[r²SCAN+D3(BJ)] W2SnS6 (P3m1): mean density of states in a window of roughly ±0.2 eV centred on EF = 0.045 states/eV per atom
[AM05] orthorhombic Ta5VRhNi (Pmm2, no. 25): mean density of states in a window of roughly ±0.2 eV centred on EF = 0.767 states/eV per atom
[PET-OMat-S (machine-learned potential)] monoclinic TiNbNiAl5 (P2, no. 3): lowest q = 0 optical phonon frequency ν_opt (minus sign if imaginary) = 93.07 cm-1
[rVV10] triclinic C10H15N3S8 (P1, no. 1): lowest q = 0 optical phonon frequency ν_opt (minus sign if imaginary) = 39.06 cm-1
[PET-MAD-S 1.6 (machine-learned potential)] tetragonal Ti8Pb (I4/mmm, no. 139): C44 = 74.16 GPa, Poisson's ratio (Voigt–Reuss–Hill average) = 0.301, vL (polycrystal) = 5.092 km/s, transverse sound velocity vt of the polycrystalline aggregate = 2.717 km/s, Debye temperature ΘD from the average sound velocity = 344.3 K
[DFT-PBEsol] orthorhombic CoPd (Pmma, no. 51), +3% biaxial strain in the (001) plane, other dimensions held: orbital part of the moment on the most strongly magnetic element = 0.108 μB, elastic strain energy = 31.75 meV per atom, mean biaxial stress (tension positive) = 12.32 GPa
[MS0] tetragonal Co7Ir (I4/mmm, no. 139): mean density of states in a window of roughly ±0.2 eV centred on EF = 0.809 states/eV per atom, spin polarisation in the vicinity of the Fermi level = -68.61 %, maximum site-projected spin moment = 1.984 μB
[WC] Au7Ag2In2 (C2/m), +1% uniaxial strain along [001], other dimensions held: mean density of states in a window of roughly ±0.4 eV centred on EF = 0.298 states/eV per atom
[DFT-HSE06] orthorhombic Ca4ZnCu5Sn2 (Amm2, no. 38) (remark: doubtful: it includes the strain energy of another functional's geometry): formation energy from the elements = -0.29 eV per atom
[DFT (LDA)] monoclinic Mo2ReS3Se3 (Cm, no. 8): mean density of states in a window of roughly ±0.2 eV centred on EF = 0.451 states/eV per atom
[DD-r²SCANH] triclinic C7H6ClNO2 (P-1, no. 2), at 4.5 GPa: calculated direct band gap = 5.678 eV
[BEEF-vdW] orthorhombic Ti3Nb3Ge4 (Amm2, no. 38): mean density of states in a window of roughly ±0.2 eV centred on EF = 0.424 states/eV per atom
[DFT-r2SCAN] orthorhombic Cd2SnGeP4 (Aem2, no. 39) (remark: doubtful: it includes the strain energy of another functional's geometry): energy relative to the ordered I-4 structure = 29.77 meV per atom
[DFT (LDA)] rhombohedral Ni2AgIn4 (R-3m, no. 166): mean density of states in a window of roughly ±0.2 eV centred on EF = 0.458 states/eV per atom
[PET-OMAD-S (machine-learned potential)] tetragonal Zr2TiSi2 (P4/mbm, no. 127): lowest q = 0 optical phonon frequency ν_opt (minus sign if imaginary) = 101.5 cm-1
[v2-sregTM] HfVNb2N2 (Amm2): mean density of states in a window of roughly ±0.2 eV centred on EF = 0.729 states/eV per atom